Calculated properties

HSE06 predicts that a N-on-O substitution adjacent to a Mg vacancy in MgO (charge -2, spin 1/2, about C4v symmetry, nucleus: Mg with 5 O at 2.05 to 2.18 Å and 1 N at 2.09 Å, 2.09 Å from the atom with the most spin, mean of 4 alike) (remark: the isotropic part lacks core polarization) has a ²⁵Mg principal hyperfine coupling constant of smallest magnitude of 3.45 MHz, a ²⁵Mg HFC principal component A_ii (middle in magnitude) of 4.07 MHz and a largest-magnitude ²⁵Mg A-tensor eigenvalue of 4.21 MHz.

HSE06 predicts that a Mg-on-Hf substitution adjacent to an interstitial H atom in monoclinic HfO2 (P21/c, No. 14) (charge 0, spin 1/2, about C1 symmetry, nucleus: Mg with 6 O at 2.04 to 2.31 Å and 1 H at 2.09 Å, part of the defect, 2.56 Å from the atom with the most spin) (remark: this charge is never the stable one; the isotropic part lacks core polarization) has a ²⁵Mg principal hyperfine coupling constant of smallest magnitude of 1.45 MHz, a ²⁵Mg HFC principal component A_ii (middle in magnitude) of 2.19 MHz and a largest-magnitude ²⁵Mg A-tensor eigenvalue of 2.20 MHz.

HSE06 gives a Mg-on-Si substitution in 4H-SiC (4H polytype, charge -1, spin 1/2, on the quasi-cubic site of Si, about Cs symmetry, nucleus: Mg with 4 C at 2.06 to 2.18 Å, part of the defect, 2.18 Å from the atom with the most spin) (remark: the isotropic part lacks core polarization) a ²⁵Mg principal hyperfine coupling constant of smallest magnitude of 1.10 MHz, a ²⁵Mg HFC principal component A_ii (middle in magnitude) of 10.1 MHz and a largest-magnitude ²⁵Mg A-tensor eigenvalue of 10.3 MHz.

HSE06 predicts that a Mg-on-In substitution adjacent to an In vacancy in bixbyite In2O3 (Ia-3, No. 206) (charge -1, spin 1/2, on the In site with 6 O at a mean 2.18 Å and the In site with 6 O at a mean 2.19 Å, about C1 symmetry, nucleus: Mg with 5 O at 2.05 to 2.15 Å, part of the defect, 2.52 Å from the atom with the most spin) (remark: the isotropic part lacks core polarization) has a ²⁵Mg principal hyperfine coupling constant of smallest magnitude of 0.06 MHz, a ²⁵Mg HFC principal component A_ii (middle in magnitude) of 0.66 MHz and a largest-magnitude ²⁵Mg A-tensor eigenvalue of 0.67 MHz.

HSE06 gives a Mg-on-Si substitution adjacent to a N-on-O substitution in α-quartz SiO2 (charge -1, spin 1, about C1 symmetry, nucleus: Mg with 3 O at 1.84 to 1.86 Å and 1 N at 2.12 Å, part of the defect, 2.12 Å from the atom with the most spin) (remark: the isotropic part lacks core polarization) a ²⁵Mg principal hyperfine coupling constant of smallest magnitude of 0.61 MHz, a ²⁵Mg HFC principal component A_ii (middle in magnitude) of 1.80 MHz and a largest-magnitude ²⁵Mg A-tensor eigenvalue of 1.84 MHz.

HSE06 predicts that a Mg-on-Sn substitution in rutile SnO2 (charge +1, spin 3/2, about Cs symmetry, nucleus: Mg with 6 O at 1.96 to 2.22 Å, part of the defect, 2.18 Å from the atom with the most spin) (remark: a lower, rearranged state exists; the ground state is unsure; the isotropic part lacks core polarization) has a ²⁵Mg principal hyperfine coupling constant of smallest magnitude of 1.58 MHz, a ²⁵Mg HFC principal component A_ii (middle in magnitude) of 1.60 MHz and a largest-magnitude ²⁵Mg A-tensor eigenvalue of 1.69 MHz.

HSE06 predicts that a Mg-on-Al substitution adjacent to an Al vacancy in corundum (Al2O3) (charge -1, spin 1/2, about C1 symmetry, nucleus: Mg with 5 O at 1.90 to 2.07 Å, part of the defect, 3.74 Å from the atom with the most spin) (remark: the ground state is unsure; the isotropic part lacks core polarization) has a ²⁵Mg principal hyperfine coupling constant of smallest magnitude of -0.08 MHz, a ²⁵Mg HFC principal component A_ii (middle in magnitude) of 0.14 MHz and a largest-magnitude ²⁵Mg A-tensor eigenvalue of 0.16 MHz.

HSE06 predicts that a Mg-on-Al substitution in AlN (charge 0, spin 1/2, about C3v symmetry, nucleus: Mg with 4 N at 1.99 to 2.25 Å, part of the defect, 2.25 Å from the atom with the most spin) (remark: the isotropic part lacks core polarization) has a ²⁵Mg principal hyperfine coupling constant of smallest magnitude of 5.66 MHz, a ²⁵Mg HFC principal component A_ii (middle in magnitude) of 10.9 MHz and a largest-magnitude ²⁵Mg A-tensor eigenvalue of 10.9 MHz.